DFT results

[r2SCAN+rVV10] Nb3Sb2Te5 in Pn-3m: compression modulus = 102 GPa